Crystal	System	Functional	Remark	O 1s BE shift (initial state only) vs. mean O BE of the defect-free film [eV]	Initial-state O 1s core-level binding energy shift relative to the same atom in the defect-free structure [eV]
InGaZnO₄ in a low-density amorphous state at 5.24 g/cm³	O atom (bonded to 2 Ga and 1 Zn; 2.44 Å from the defect) at an O vacancy holding one H (charge -1; as H on metal; the missing O was bonded to 2 In and 2 Zn; nearest metals In at 1.7 Å, Zn at 1.8 Å, In at 2.1 Å, Zn at 2.3 Å and Ga at 3.4 Å)	r2SCAN	not checked against measurements; a learned potential made the glass; it may ionize in a larger cell; metals trap two of the electrons, and in HSE06 such forms are almost never as stable as charge +1; without the cell's charged background, about 0.2 eV higher per unit of positive charge; with the core hole its sign may differ	-0.05	-0.08
amorphous oxide of In and Ga in the atomic ratio 1:2	O atom (bonded to 3 Ga; 3.46 Å from the defect) at interstitial H (charge -1; as H on metal; nearest metals In at 1.8 Å, Ga at 2.1 Å, Ga at 3.1 Å, Ga at 3.4 Å and Ga at 3.7 Å)	r2SCAN	not checked against measurements; a learned potential made the glass; usually not the lowest form at this charge; without the cell's charged background, about 0.2 eV higher per unit of positive charge; with the core hole its sign may differ	0.15	-0.08
amorphous In-Ga-Zn oxide (In:Ga:Zn = 3:2:1)	O atom (of a hydroxyl; neighbours In at 2.10 Å (which has 5 O), Zn at 2.17 Å (5 O), In at 2.41 Å (4 O); H at 0.979 Å; 0.98 Å from the defect) at interstitial H (charge -1; as a hydroxyl; nearest metals Zn at 2.3 Å, In at 2.5 Å, Ga at 2.6 Å, In at 2.8 Å and In at 3.4 Å)	r2SCAN	not checked against measurements; a learned potential made the glass; it may ionize in a larger cell; metals trap two of the electrons, and in HSE06 such forms are almost never as stable as charge +1; without the cell's charged background, about 0.2 eV higher per unit of positive charge; with the core hole its sign may differ	0.61	0.98
In-Ga-Zn oxide (amorphous, 5:1:3 metal atomic ratio)	O atom (bonded to 2 In and 1 Ga; 3.26 Å from the defect) at interstitial H (charge +1; as a hydroxyl; nearest metals Zn at 2.4 Å, In at 2.6 Å, Ga at 2.6 Å, In at 2.8 Å and In at 3.1 Å)	r2SCAN	not checked against measurements; a learned potential made the glass; without the cell's charged background, about 0.2 eV higher per unit of positive charge; with the core hole its sign may differ	-0.04	0.01
In-Ga-Zn oxide (amorphous, 1:2:1 metal atomic ratio)	O atom (bonded to 3 In and 1 Zn; 3.37 Å from the defect) at an O vacancy (charge +2; the missing O was bonded to 2 In and 1 Ga; nearest metals In at 2.4 Å, Ga at 2.6 Å, Ga at 2.8 Å, In at 3.0 Å and Ga at 3.2 Å)	r2SCAN	not checked against measurements; a learned potential made the glass; without the cell's charged background, about 0.2 eV higher per unit of positive charge; with the core hole its sign may differ	-0.28	0.07